Calculated properties

At the r2SCAN level, an O atom (bonded to 1 Ga and 2 Zn; to 1 Ga and 3 Zn without the defect; 1.71 Å from the defect) at interstitial H (charge +1; as a hydroxyl; nearest metals Zn at 2.3 Å, Zn at 2.4 Å, Ga at 2.5 Å, Zn at 2.8 Å and Zn at 3.0 Å) in amorphous GaZnO_x (Ga/Zn = 1/2) (remark: such values missed their lab check; a learned potential made the glass) shows a quadrupole coupling C_Q of ¹⁷O of 3.51 MHz and a field-gradient asymmetry η of 0.40. At the r2SCAN level, Mg-doped 4H-SiC (P6₃mc, 3.0×10²¹ cm⁻³, 6.25% of C sites substituted) (periodic array of neutral dopants, site beside 4 Si (quasi-cubic), at the undoped r2SCAN lattice, site symmetry 1, no spin-orbit coupling) (remark: not checked against measurements; the structure may be peculiar to so small a cell; another form is close in energy, and other methods may prefer it; the conduction band edge is ill-defined) shows a shift on doping of the lowest level into which the conduction band edge splits of -0.536 eV, a spectral weight of the lowest level into which the conduction band edge splits of 8 %, a shift on doping of the second-lowest level into which the conduction band edge splits of -0.151 eV, a spectral weight of the second-lowest level into which the conduction band edge splits of 23 %, a shift on doping of the third-lowest level into which the conduction band edge splits of -0.058 eV and a spectral weight of the third-lowest level into which the conduction band edge splits of 13 %. According to LAK + defect scattering theory, the reconfigured defect derived from N substituting for Al in cubic AlNb3 [No. 223] (remark: not checked against measurements; the lattice has imaginary phonons in one or more functionals; may not be converged with the cell's size; a host atom left its site as it relaxed; probably only metastable against splitting into two defects) has a residual resistivity in the dilute limit of 54.6 μΩ cm per at.%. According to r2SCAN, an O atom (bonded to 4 In; 3.50 Å from the defect) (the higher in coupling of 2 such) at an O vacancy (charge +2; the missing O was bonded to 3 In; nearest metals In at 2.2 Å, In at 2.3 Å, In at 2.4 Å, In at 3.1 Å and In at 3.2 Å) in amorphous In2O3 (a-In2O3) (remark: such values missed their lab check; a learned potential made the glass; the sign means little, as η is near 1) has a quadrupole coupling C_Q of ¹⁷O of -1.83 MHz and a field-gradient asymmetry η of 0.97. At the HSE06 on r2SCAN geometries level, an O atom (bonded to 1 In and 3 Zn; 3.00 Å from the defect) at interstitial H (charge -1; as H on metal; nearest metals In at 1.8 Å, Zn at 1.8 Å, Zn at 2.8 Å, Zn at 2.9 Å and Zn at 3.0 Å) in amorphous InZnO_x (In/Zn = 1/5) (remark: such values missed their lab check; a learned potential made the glass; usually not the lowest form at this charge) shows a quadrupole coupling C_Q of ¹⁷O of 2.13 MHz. According to PBEsol, Mg-W co-doped h-BN-like AlN (37.5% Mg, 12.5% W of cation sites), constrained to be planar (zero stress, one Al24Mg18W6N48 special quasirandom structure (SQS)) (remark: not checked against measurements) has a lattice constant a of 3.431 Å and a lattice constant c of 4.270 Å. At the rev-vdW-DF2 level, adsorbed CHCHCCHCHCHCC on Rh(100) shows a shortest bond from adsorbate C to surface Rh of 1.96 Å and a longest C-C bond length within the adsorbate of 1.46 Å. According to transition-state theory with Eckart tunneling on PW6B95-D3(BJ)//ωB97X-D3(BJ), Ti(CH3O)3Cl + CH3OH → Ti(CH3O)4 + HCl (gas-phase protonolysis) (remark: the same calculation in ωB97M-V missed its lab check on rates) has a log10 of the rate constant in cm³ molecule⁻¹ s⁻¹ (100 °C, high-pressure limit) of -16.6, a log10 of the rate constant in cm³ molecule⁻¹ s⁻¹ (200 °C, high-pressure limit) of -16.1, a log10 of the rate constant in cm³ molecule⁻¹ s⁻¹ (300 °C, high-pressure limit) of -15.7 and a log10 of the rate constant in cm³ molecule⁻¹ s⁻¹ (400 °C, high-pressure limit) of -15.5. According to HSE06 on r2SCAN geometries, an O atom (bonded to 1 In, 1 Ga and 1 Zn at 1.82 to 2.05 Å) in amorphous multicomponent oxide with In, Ga and Zn cations in a mole ratio of 3:2:1 (quenched structure 6, no defects) (remark: such values missed their lab check; a learned potential made the glass) has a quadrupole coupling C_Q of ¹⁷O of 3.41 MHz. At the rev-vdW-DF2 level, the reaction HfCp2Cl2* → Hf(cyclo[CCHCHCHCH])CpCl2* + H* on Hf/N-terminated HfN(100) (remark: the barrier may be too low, as DFT didn't follow the whole path) shows a C-H distance in the transition state (breaking bond) of 1.46 Å, a magnitude of the transition state's imaginary frequency (rigid slab) of 414 cm-1, a net Bader charge on the adsorbate in the transition state of -1.27 e and a zero-point correction to the forward barrier of -0.14 eV. According to PBEsol on HSE06 geometries, Cu at the Mg position in rock-salt MgO (charge +1, spin 1, about Oh symmetry, nucleus: Mg with 6 O at 2.07 to 2.21 Å, 4.24 Å from the atom with the most spin, mean of 6 alike) has a quadrupole coupling eQVzz/h of ²⁵Mg of 4.14 MHz and a net spin on the atom (in its Voronoi cell) of 0.007 electrons. According to ωB97M-V//ωB97X-D3(BJ), the reactant-complex minimum on the gas-phase potential energy surface for the oxidative addition RhCl(CO) + H2S → RhH(SH)Cl(CO) (multiplicity = 3) (remark: not checked against measurements) has an enthalpy at 298 K relative to the separated reactants of -60.4 kJ/mol.